{"formula": "clean Cu(111)", "case": "reaction [C2H5S]* + Ru(EtCp)2 → EtCp* + [C2H5S]Ru(EtCp) (Ru(EtCp)2 = bis(ethylcyclopentadienyl)ruthenium) at a full inhibitor layer of ethanethiol (bound by EtSH → C2H5S* + ½ H2; 6.1 per nm²), less one molecule per cell,, 10 Pa gas pressure, 1.48 nm² cell", "xc": "transition-state theory on rev-vdW-DF2//r²SCAN+rVV10", "remark": "not checked against measurements; a lower path may exist; from a constrained structure, not a true saddle; with estimated vibrations", "log10 of the first-order rate constant for reaction of the adsorbed species, in s⁻¹, at 250 °C": -25.0}
{"formula": "CsCl-type NiAl", "case": "In replacing Ni (In_{Ni})", "xc": "PBEsol", "remark": "not checked against measurements", "diagonal component of the isotropic elastic dipole tensor, P11 = P22 = P33 (positive for lattice expansion) [eV]": 14.6}
{"formula": "(111)-cut slab of r-phase (R3) HfO2 with 8 cationic layers and vacuum on both sides", "case": "indices referred to a 5.1 × 5.1 × 5.1 Å cell, clean surfaces, faces labeled by the as-cut polarization", "xc": "r²SCAN+rVV10", "remark": "not checked against measurements; the film left that phase as it relaxed, and what it became depends on the search", "interlayer spacing between cation layers 7 and 8 (numbered from the positively polarized surface) [Å]": 2.974}
{"formula": "a free-standing (112) film of 8 cation layers cut from tetragonal (P42/nmc) ZrO2", "case": "indexed on a 3.6 × 3.6 × 5.2 Å cell, with 3 NH3 taken up on each face per 37 Å² cell", "xc": "r²SCAN on r²SCAN+rVV10 geometries", "remark": "not checked against measurements; it may have no barrier to the lower form; some molecules are loosely bound and turn easily; sensitive to the arrangement of H; only metastable", "magnitude of the vacuum-level offset between the two faces [eV]": 0.00}
{"formula": "InGaZnO4 (amorphous, quench rate = 270 K/ps)", "case": "In atom (bonded to 5 O; 3.17 Å from the defect) at interstitial H (charge -1; as a hydroxyl; nearest metals Zn at 2.1 Å, Ga at 2.3 Å, Ga at 2.5 Å, In at 2.9 Å and In at 3.2 Å)", "xc": "HSE06 on r²SCAN geometries", "remark": "such values missed their lab check, which had only other elements; a learned potential made the glass; metals trap two of the electrons, and in HSE06 such forms are almost never as stable as charge +1; includes a lasting rearrangement of the glass", "nuclear quadrupole interaction constant C_Q(¹¹⁵In) [MHz]": 266}
{"formula": "an extra Cu atom in amorphous LaAlO3", "case": "Fermi level at mid-gap", "xc": "r2SCAN", "remark": "not checked against measurements; a learned potential made the glass", "minimum-energy charge state q [e]": 1}
{"formula": "bare α-Al2O3(0001)", "case": "recoil ejection of Al from the surface, kick 25° from the outward normal at a random open azimuth to the Al atom, which has 3 Al-O bonds to the surface and is outermost, 1.37 nm² cell at 0 K, one trajectory after a recoil of 18.42 eV", "xc": "r²SCAN molecular dynamics", "sphere-integrated magnetic moment on the Al after 52.48 fs [μ_B]": 0.00, "sphere-integrated magnetic moment on the Al after 64.92 fs [μ_B]": 0.03}
{"formula": "reaction RuHF(g) → RuH(g) + F(g)", "xc": "B2GP-PLYP-D3(BJ)//ωB97X-D3(BJ)", "remark": "not checked against measurements; a ground state's spin is unsure", "0 K bond dissociation energy [eV]": 4.37}
{"formula": "ordinary near-interfacial Si-Si bond in atomistic model 3 of SiO2 on a Si(001) substrate", "case": "Si side of interface 1, 1.5 Å in, 1×O + 3×Si bonding", "xc": "TASK", "remark": "one site in one model; shallow levels aren't counted", "stable charge state throughout the Si band gap [e]": 0.00}
{"formula": "amorphous SiO2 (OH/Si = 1/6, modeled as Si36O75H6)", "case": "reaction Si-OH + HF → Si-F + H2O of one molecule with one Si-OH bond, lowest among the bonds of this kind examined", "xc": "r²SCAN+rVV10", "remark": "barely checked against measurements; the glass is a bond-switching model; probably about 0.2 eV too low, to judge by coupled cluster on molecules", "transition-state energy relative to the gas-phase molecule and pristine glass [eV]": 0.30}
{"formula": "gaseous CoCl2(NH2)", "case": "name: amidodichlorocobalt", "xc": "PBE0-D3(BJ)//ωB97X-D3(BJ)", "remark": "not checked against measurements", "vertical IP [eV]": 9.81, "AIE [eV]": 9.63, "electron affinity (vertical) [eV]": 3.01, "adiabatic electron affinity EA_ad [eV]": 3.29}
{"formula": "the gas-phase addition MoO2Br2 + HI → MoO(OH)Br2I", "xc": "ωB97X-D3(BJ)", "r_H–I (broken bond, product geometry) [Å]": 2.84, "MBO of the broken H–I bond in the product": 0.00, "newly formed Mo–I bond distance in the product [Å]": 2.69, "Mayer bond order of the product's new molybdenum–iodine bond": 1.03, "newly formed H–O bond distance in the product [Å]": 0.97, "Mayer bond order of the product's new hydrogen–oxygen bond": 0.93}